Simulation summary

K3BAs2 (C2/c, monoclinic), As-site Te, 1 out of 8 | PET-OMat-S (machine-learned potential) | substitutional energy 0.18 eV
Ga2SeTe2 (Cm, monoclinic), Te-site Bi, 1 out of 14 | PET-MAD-S 1.6 (machine-learned potential) | substitutional energy 1.25 eV
Zr2N2S (P-3m1, trigonal), N-site C, 1 out of 12 | SevenNet-l3i5 (machine-learned potential) | substitutional energy 3.03 eV
B1 potassium hydride, K-site Cs, 1 out of 16 | PET-OMAD-S (machine-learned potential) | substitutional energy 0.20 eV
pyrite platinum pernitride, Pt-site Rh, 1 out of 16 | hybrid DFT (HSE06) (remark: doubtful: it includes the strain energy of another functional's geometry) | substitutional energy 0.15 eV
Ba5Sb4 (P21/c), Pb substituting for Sb (7-fold site), 1 in 16 | PET-OMat-S (machine-learned potential) | substitutional energy 1.74 eV
Ru2Al3 (I4/mmm, tetragonal), Ru-site Pb, 1 out of 18 | DFT (LDA) (remark: doubtful: it includes the strain energy of another functional's geometry) | substitutional energy 3.32 eV
YSc6GaN8 (Pmm2), P substituting for N (site 4 of 8), 1 in 16 | DFT-PBEsol | substitutional energy 3.44 eV
6R-TaS2 (R3m), Ca substituting for Ta (site 2 of 2), 1 in 8 | rev-vdW-DF2 (remark: doubtful: it includes the strain energy of another functional's geometry) | substitutional energy 1.25 eV
Ag2CO3 (P21/m), Au substituting for Ag, 1 in 12 | DFT (r2SCAN) | substitutional energy 0.63 eV
MgZnSn2As4 (I-4), Ga substituting for Sn (site 1 of 2), 1 in 10 | DFT-PBEsol | substitutional energy 0.14 eV
Zr2GaN (P6_3/mmc, hexagonal), Zr-site Nb, 1 out of 16 | DFT-PBEsol (remark: doubtful) | substitutional energy 0.88 eV
In4Te2SeS (R3m, rhombohedral), Te-site Cl (site 2 of 2), 1 out of 8 | PET-MAD-S 1.6+D3(BJ) (machine-learned potential) | substitutional energy -0.62 eV
SnZrNb2S8 (P3m1), Pb substituting for Sn, 1 in 4 | r²SCAN+D3(BJ) | substitutional energy 1.55 eV
Hf3Te2 (I4/mmm, tetragonal), Hf-site Bi (13-fold site), 1 out of 15 | DFT (r2SCAN) (remark: doubtful: it includes the strain energy of another functional's geometry) | substitutional energy 1.46 eV
Fe3Co4NiB4 (Cmm2, orthorhombic), Fe-site Ag (next to 4 B, 8 Co, 1 Fe and 2 Ni), 1 out of 9 | DFT-PBEsol | substitutional energy 2.49 eV
BaCu2InS4 (I-42m, tetragonal), In-site Ga, 1 out of 4 | rev-vdW-DF2 (remark: doubtful: it includes the strain energy of another functional's geometry) | substitutional energy -0.37 eV
silver copper sulfide (Cmcm, orthorhombic), S-site Se, 1 out of 8 | hybrid DFT (HSE06) (remark: doubtful: it includes the strain energy of another functional's geometry) | substitutional energy 0.11 eV
SrPt2In2 (P-1), Pb substituting for In (4-fold site), 1 in 12 | hybrid DFT (HSE06) (remark: doubtful: it includes the strain energy of another functional's geometry) | substitutional energy 0.48 eV
V6WSi (Pm-3, cubic), vanadium-site Ti, 1 out of 24 | DFT (r2SCAN) | substitutional energy 0.24 eV
aluminium vanadate (Pnc2, orthorhombic), O-site S (next to 2 Al and 1 V), 1 out of 16 | hybrid DFT (HSE06) | substitutional energy 3.78 eV
Mg6ZnGa (Fmmm, orthorhombic), Mg-site In (next to 2 Ga, 8 Mg and 2 Zn), 1 out of 24 | SG4 (remark: doubtful: it includes the strain energy of another functional's geometry) | substitutional energy -0.13 eV
CrB-type tantalum monoboride, Ta-site Nb, 1 out of 14 | DFT (r2SCAN) | substitutional energy 0.04 eV
chalcopyrite copper aluminum disulfide (I-42d, tetragonal), Cu-site Ge, 1 out of 10 | DFT-PBEsol | substitutional energy 3.08 eV